Calculated properties

Task: estimate the HISS result for a defect-free Si-O bonding site near the interface of an a-SiO$_2$ film on a-InGaZnO$_4$ (model 2) (2.1 Å into the amorphous SiO2 from interface 1, total charge 0, reaction: Si-O + NH3 → Si-NH2 + H-O) (remark: one path at one site in one model; may include a change elsewhere in the stack; not checked against measurements).
Answer: forward barrier 1.96 eV, reverse barrier 1.28 eV and reaction energy (final less initial state) 0.68 eV

Q: What does HISS give for an O vacancy near the interface of a HfO$_2$ and SiO$_2$ bilayer on Si(001), HfO$_2$ outermost (0.4 Å into the amorphous SiO2 from interface 3, the second interface of SiO2 with HfO2, total charge +1, reaction: H in the O vacancy → the vacancy + H on a nearby anion) (remark: one path at one site in one model; not checked against measurements)?
A: The forward barrier is 2.23 eV, the reverse barrier is 1.04 eV and the reaction energy (final less initial state) is 1.19 eV.

Q: What does r2SCAN give for a Ge dangling bond (backed by three Ge) near the interface of GeO2 on Ge(001) (1.5 Å into the Ge from interface 2, total charge +1, reaction: Ge-H + H on an anion → bare Ge + H2) (remark: one path at one site in one model; the reactants have a lower arrangement; not checked against measurements)?
A: The forward barrier is 0.86 eV and the reaction energy (final less initial state) is 0.75 eV.

Q: What does r2SCAN give for a Ga dangling bond (backed by two As and one O) near the interface of Al2O3 on cation-terminated In0.5Ga0.5As(001) (0.5 Å into the In0.5Ga0.5As from interface 2, the lower cation-terminated (001) face of In0.5Ga0.5As against Al2O3, total charge 0, reaction: Ga-H + H2O → Ga-OH + H2) (remark: one path at one site in one model; an end point may not be fully relaxed; more than one step, with one saddle converged; not checked against measurements)?
A: The forward barrier is 0.79 eV.

Q: What does RPBE give for an unsaturated bond on a C atom bonded to three Si atoms, close to the interface of SiO$_2$ on the polar faces of 4H-SiC, model 4 (0.8 Å into the 4H-SiC from interface 2, the C face, (000-1), of 4H-SiC against SiO2, total charge 0, reaction: C• + H2 → C-H + H) (remark: one path at one site in one model; the reactants have a lower arrangement; the same calculation in HSE06 missed its lab check)?
A: The forward barrier is 0.05 eV.

Q: What does r2SCAN give for Si dangling bond back-bonded to two N and one O near the Si$_4$O$_5$N$_2$/Si(001) interface (4.1 Å into the amorphous Si4O5N2 from interface 1, total charge 0, reaction: Si-H + H2O → Si-OH + H2) (remark: one path at one site in one model; an end point may not be fully relaxed; more than one step, with one saddle converged; not checked against measurements)?
A: The forward barrier is 0.03 eV and the reverse barrier is 1.96 eV.

Task: estimate the r²SCAN+rVV10 result for Si dangling bond with two Si and one O back bonds near the Si(001)/Al$_2$O$_3$ interface (0.6 Å into the Si from interface 1, the upper (001) face of Si against Al2O3, total charge 0, reaction: Si• + HF → Si-F + H) (remark: one path at one site in one model; a route with other bond changes is lower; the released atom ends up bonded, not free; not checked against measurements).
Answer: forward barrier 1.53 eV and reverse barrier 1.76 eV

Task: estimate the HSE06 result for regular O atom near the a-HfO$_2$/a-InGaZnO$_4$ interface (3.3 Å into the amorphous HfO2 from interface 2, total charge +1, reaction: O-H → H on another O, sought towards the channel's middle) (remark: one path at one site in one model; the reactants have a lower arrangement; not checked against measurements).
Answer: forward barrier 0.09 eV

Q: What does HISS give for a regular Si-O bond near the interface of nitrided SiO2 on Si(001) (0.9 Å into the amorphous SiO2 from interface 1, total charge 0, reaction: among the atoms of Si-O + H2, a step that breaks H-H and forms Si-H and O-H) (remark: one path at one site in one model; a more direct path may be much lower; not checked against measurements)?
A: The forward barrier is 2.97 eV and the reverse barrier is 0.59 eV.

Task: estimate the r2SCAN result for V_O near the a-HfO$_2$/a-Al$_2$O$_3$ interface (1.9 Å into the amorphous HfO2 from interface 1, total charge 0, reaction: the O vacancy + H2 → 2 H on its cations) (remark: one path at one site in one model; not checked against measurements).
Answer: forward barrier 0.10 eV, reverse barrier 1.41 eV and reaction energy (final less initial state) -1.30 eV

Q: What does r2SCAN give for a regular Si-O bond near the interface of SiO2 on Si0.5Ge0.5(001) strained to Si (0.6 Å into the Si0.5Ge0.5 from interface 1, total charge 0, reaction: Si-O + H2 → Si-H + H-O) (remark: one path at one site in one model; the reactants have a lower arrangement; not checked against measurements)?
A: The forward barrier is 2.33 eV and the reaction energy (final less initial state) is 1.66 eV.

Q: What does HISS give for an O vacancy near the interface of orthorhombic Hf$_{0.5}$Zr$_{0.5}$O$_2$(100) on amorphous SiO$_2$ (0.3 Å into the orthorhombic Hf0.5Zr0.5O2 from interface 1, total charge +2, reaction: H in the O vacancy + H on a nearby anion → the vacancy + H2) (remark: one path at one site in one model; an end point may not be fully relaxed; more than one step, with one saddle converged; not checked against measurements)?
A: The forward barrier is 0.25 eV.